DFT-r2SCAN predicts that Ag$_2$GaSbSe$_4$ in I$\bar{4}$ (remark: signs depend on the cell's orientation) has a second-order non-linear optical coefficient d14 of -46.3 pm/V and a second-order non-linear optical coefficient d31 of 34.0 pm/V. r2SCAN+SOC predicts that positive charge carriers (holes) in Hf$_3$ZrS$_8$ in R$\bar{3}$m (remark: The undoped crystal's own electrons and holes change the coefficient by 10 μV/K or more up to 10¹⁸ per cm³ at 900 K, and the second set's often at heavier doping and lower temperature too. Those values hang on the gap, and on giving electrons and holes the same relaxation time. r2SCAN usually makes a gap too narrow. HSE06 gives these bands a gap of 1.69 eV) has a thermoelectric power (TEP) at room temperature with doping of 1e+18 per cubic centimetre of 612 μV/K, a thermoelectric power (TEP) at room temperature with doping of 1e+19 per cubic centimetre of 413 μV/K, a thermoelectric power (TEP) at room temperature with doping of 1e+20 per cubic centimetre of 216 μV/K and a thermoelectric power (TEP) at room temperature with doping of 1e+21 per cubic centimetre of 58 μV/K. r2SCAN+SOC gives electron transport in Ba$_2$GeTe$_2$Se$_2$ in P2$_1$/m (remark: The undoped crystal's own electrons and holes change the coefficient by 10 μV/K or more up to 10¹⁸ per cm³ at 900 K, and the second set's often at heavier doping and lower temperature too. Those values hang on the gap, and on giving electrons and holes the same relaxation time. r2SCAN usually makes a gap too narrow. HSE06 gives these bands a gap of 1.42 eV) a thermoelectric power (TEP) at 600 K with doping of 1e+18 per cubic centimetre of -598 μV/K, a thermoelectric power (TEP) at 600 K with doping of 1e+19 per cubic centimetre of -400 μV/K, a thermoelectric power (TEP) at 600 K with doping of 1e+20 per cubic centimetre of -204 μV/K and a thermoelectric power (TEP) at 600 K with doping of 1e+21 per cubic centimetre of -56 μV/K. DFT-r2SCAN predicts that CsCl-type CsAu in Pm$\bar{3}$m has a static ε$_r$ of 8.5. DFT-r2SCAN gives Hf$_2$SnC MAX phase a Fermi-level DOS including spin-orbit effects of 0.38 per eV per atom. r2SCAN+SOC gives electron transport in Y$_2$Si$_2$O$_7$ in P2$_1$/m a thermoelectric power (TEP) at 600 K with doping of 1e+18 per cubic centimetre of -493 μV/K, a thermoelectric power (TEP) at 600 K with doping of 1e+19 per cubic centimetre of -297 μV/K, a thermoelectric power (TEP) at 600 K with doping of 1e+20 per cubic centimetre of -123 μV/K and a thermoelectric power (TEP) at 600 K with doping of 1e+21 per cubic centimetre of -46 μV/K. r2SCAN+U gives SrLaCoO$_4$ in Cmcm a Sr phonon band center of 160 cm⁻¹, a La phonon band center of 140 cm⁻¹, a Co phonon band center of 320 cm⁻¹ and an O phonon band center of 381 cm⁻¹. DFT-r2SCAN predicts that V2MoO8 in C2/m (remark: In frozen waves, with the same functional and other k-points, the mode nearest to the one at 323i cm⁻¹ lies at 301i, so that frequency is doubtful) has a K$_0$ of 168 GPa. r2SCAN+rVV10 gives ZnGaAlTe$_4$ in I$\bar{4}$ (absolute temperature 600 K) a lattice thermal conductivity κ$_L$ of 2.9 W/m·K, an isotope-pure lattice thermal conductivity (LTC) of 3.0 W/m·K, a κ$_L$ at 100 nm grain size of 1.9 W/m·K, a phonon thermal diffusivity D$_{ph}$ of 2.2 mm²/s, a constant-volume heat capacity of 1.35 MJ/(m³ K) and an anharmonic phonon line width in % of frequency (heat-capacity-weighted average) of 2.3. r2SCAN+rVV10 gives Bi$_2$OSe$_2$ in Cmc2$_1$ a hull distance of 70 meV per atom, an E$_{coh}$ per atom of 3.38 eV/atom, a ρ of 8.03 g/cc and a formation energy E$_f$ calculated with spin–orbit coupling (SOC) of -0.574 eV/atom. DFT-r2SCAN predicts that CoAl2Cr3S8 in R3m (at 300 K) has an ω at 50% κ$_{ph}$ accumulation (100 nm grains) of 84 cm⁻¹ and an ω at 90% κ$_{ph}$ accumulation (100 nm grains) of 195 cm⁻¹. r2SCAN+rVV10 gives CsCd$_4$P$_3$ in P4/mmm an rms thermal displacement of Cs atoms parallel to c at 298 K of 0.146 Å, a √⟨u_⊥c²⟩ of Cs at 298 K of 0.164 Å, an rms thermal displacement of Cd atoms parallel to c at 298 K of 0.152 Å, a √⟨u_⊥c²⟩ of Cd at 298 K of 0.115 Å, an rms thermal displacement of P atoms parallel to c at 298 K of 0.115 Å and a √⟨u_⊥c²⟩ of P at 298 K of 0.115 Å.